First-principles data

Crystal	Symmetry	System	Functional	Remark	Result	measured
FeNiO2	P4/mmm	-0.75% biaxial strain in the (001) plane	PBE	-	density of states within about 0.2 eV of the Fermi level 0.949 states/eV per atom; mean Fermi velocity 1.287 10⁵ m/s; spin polarisation near the Fermi level -93.18 %; largest spin moment on one atom 3.688 μB	-
monoclinic copper chloride CuCl₂	P2₁/c	-	r²SCAN	-	density of states within about 0.2 eV of the Fermi level 0.713 states/eV per atom	-
Ru3Ir2Co	C2/m	+0.5% biaxial strain in the (100) plane	PBEsol	-	density of states within about 0.2 eV of the Fermi level 1.054 states/eV per atom; spin polarisation near the Fermi level -0.88 %; largest spin moment on one atom 0.637 μB; energy relative to the unstrained cell 1.386 meV/atom; mean in-plane stress, positive in tension 3.472 GPa	-
TaMo2B6	P6/mmm	+4.5% shear strain between [11-20] and [1-100]	PBE	-	density of states within about 0.2 eV of the Fermi level 0.467 states/eV per atom	-
cubic iron rhodium nitride Fe₃RhN	Pm3̄m	-	r²SCAN	-	density of states within about 0.2 eV of the Fermi level 0.654 states/eV per atom; spin polarisation near the Fermi level -77.90 %; largest spin moment on one atom 2.913 μB	-
orthorhombic ordered W₀.₅Mo₀.₅N	Pmma	uniaxial [010] strain of +2%	PBE	-	density of states within about 0.2 eV of the Fermi level 0.426 states/eV per atom; energy relative to the unstrained cell 5.967 meV/atom; uniaxial stress, positive in tension 9.434 GPa	-
Co3Sn2	R-3m	+3% biaxial strain in the (0001) plane	r²SCAN	-	density of states within about 0.2 eV of the Fermi level 0.672 states/eV per atom; spin polarisation near the Fermi level -43.44 %; largest spin moment on one atom 1.521 μB	-
HfWN2	P-6m2	+1.2% biaxial strain in the (0001) plane	r²SCAN	-	density of states within about 0.2 eV of the Fermi level 0.279 states/eV per atom; mean Fermi velocity 2.698 10⁵ m/s; energy relative to the unstrained cell 5.774 meV/atom; mean in-plane stress, positive in tension 7.067 GPa	-
GeSc2Se2Te2	-	sheet	PBE	-	density of states within about 0.2 eV of the Fermi level 0.279 states/eV per atom	-
simple cubic Se	-	under 4.5 GPa pressure	PBE	-	density of states within about 0.2 eV of the Fermi level 0.445 states/eV per atom; mean Fermi velocity 16.97 10⁵ m/s	-
L10 GaTi	-	under biaxial strain of +2.4% in the (001) plane	PBEsol	-	density of states within about 0.2 eV of the Fermi level 0.753 states/eV per atom; mean Fermi velocity 4.095 10⁵ m/s; energy relative to the unstrained cell 9.607 meV/atom	-
orthorhombic intermetallic RuCoAl	Cmcm	under biaxial strain of +3% in the (001) plane	LDA	-	density of states within about 0.2 eV of the Fermi level 1.032 states/eV per atom; spin polarisation near the Fermi level -22.03 %; largest spin moment on one atom 1.520 μB	-
tetragonal zirconium niobium carbide ZrNbC₂	P4/mmm	using the TiNbC₂ cell parameters	PBE+rVV10L	-	density of states within about 0.2 eV of the Fermi level 0.288 states/eV per atom; mean Fermi velocity 6.997 10⁵ m/s	-
rock-salt TiN	Fm-3m	+3% biaxial strain in the (110) plane	LDA	-	density of states within about 0.2 eV of the Fermi level 0.419 states/eV per atom; mean Fermi velocity 6.975 10⁵ m/s; energy relative to the unstrained cell 31.28 meV/atom; mean in-plane stress, positive in tension 17.51 GPa	-
monoclinic TaGeSi	Cm	using the WGeSi cell parameters	PW91	-	density of states within about 0.2 eV of the Fermi level 0.243 states/eV per atom	-
Ni	-	uniaxial [001] strain of +0.8%	PBE	-	density of states within about 0.2 eV of the Fermi level 1.551 states/eV per atom; mean Fermi velocity 3.010 10⁵ m/s; spin polarisation near the Fermi level -78.43 %; largest spin moment on one atom 0.643 μB	unstrained Ni (fcc, Fm-3m): ordered moment = 0.6 μB (for Ni, 0 K, neutron diffraction)
trigonal tantalum chromium aluminum carbide TaCrAlC	P3̄m1	under 5 GPa pressure	PBEsol	-	density of states within about 0.2 eV of the Fermi level 0.440 states/eV per atom	-
monoclinic hafnium cobalt nickel silicide HfCoNi₂Si₄	Pm	uniaxial [100] strain of -1%	PBEsol	-	density of states within about 0.2 eV of the Fermi level 0.479 states/eV per atom; energy relative to the unstrained cell 0.451 meV/atom; uniaxial stress, positive in tension -0.976 GPa	-
tetragonal rubidium indium copper nitride RbInCuN₂	P4̄m2	-	LDA	-	density of states within about 0.2 eV of the Fermi level 0.534 states/eV per atom; spin polarisation near the Fermi level -10.08 %; largest spin moment on one atom 0.324 μB	-
Hf3V2N5	R-3m	+3% uniaxial strain along [0001]	PBE	doubtful	density of states within about 0.2 eV of the Fermi level 0.580 states/eV per atom; largest spin moment on one atom 0.000 μB	-
tetragonal lithium scandium copper oxide LiScCu₂O₄	P4/mmm	-	AM05	-	density of states within about 0.2 eV of the Fermi level 0.202 states/eV per atom	-
PdAu	R-3m	-	rev-vdW-DF2	doubtful: the average over energy may be far from the value at the Fermi level itself, and can even change the other way	density of states within about 0.2 eV of the Fermi level 0.671 states/eV per atom	-
cubic iridium nickel silicide IrNiSi	F4̄3m	-	PBEsol	-	density of states within about 0.2 eV of the Fermi level 0.812 states/eV per atom; mean Fermi velocity 3.608 10⁵ m/s	-
orthorhombic iron nickel nitride Fe₂Ni₂N	Cmmm	-	PBEsol	-	density of states within about 0.2 eV of the Fermi level 1.036 states/eV per atom; spin polarisation near the Fermi level -43.41 %; largest spin moment on one atom 2.140 μB	-
MoFe2B4	Immm	+2.25% biaxial strain in the (100) plane, other dimensions held	LDA	-	density of states within about 0.2 eV of the Fermi level 0.569 states/eV per atom; spin polarisation near the Fermi level -59.80 %; largest spin moment on one atom 0.744 μB	-
orthorhombic intermetallic LiRh₃	Imm2	under biaxial strain of -0.8% in the (100) plane	PBE	-	density of states within about 0.2 eV of the Fermi level 0.905 states/eV per atom; mean Fermi velocity 4.009 10⁵ m/s; energy relative to the unstrained cell 2.018 meV/atom; mean in-plane stress, positive in tension -2.881 GPa	-
Mn2PtNi	Pmmm	+1.5% biaxial strain in the (001) plane	r²SCAN	doubtful	density of states within about 0.2 eV of the Fermi level 1.294 states/eV per atom; mean Fermi velocity 2.180 10⁵ m/s	-
orthorhombic intermetallic PdAuSn₈	C222	under biaxial strain of -1.5% in the (001) plane	PBEsol	-	density of states within about 0.2 eV of the Fermi level 0.365 states/eV per atom; mean in-plane stress, positive in tension -2.139 GPa	-
ZrTaNb2N4	P-6m2	+1.5% uniaxial strain along [0001]	PBEsol	-	density of states within about 0.2 eV of the Fermi level 0.213 states/eV per atom; energy relative to the unstrained cell 4.215 meV/atom; uniaxial stress, positive in tension 8.645 GPa	-
aluminum gallium cadmium sulfide AlGaCdS₄	-	atomically thin sheet, using the AlGaMgS₄ cell parameters	optB88-vdW	-	density of states within about 0.2 eV of the Fermi level 0.275 states/eV per atom	-
diamond-structure Pb	Fd3̄m	-	LDA (VWN)	-	density of states within about 0.2 eV of the Fermi level 0.281 states/eV per atom; mean Fermi velocity 8.160 10⁵ m/s	-
tetragonal HfCaB₄C₄	P4/m	using the CaTiB₄C₄ cell parameters	PBEsol	-	density of states within about 0.2 eV of the Fermi level 0.089 states/eV per atom	-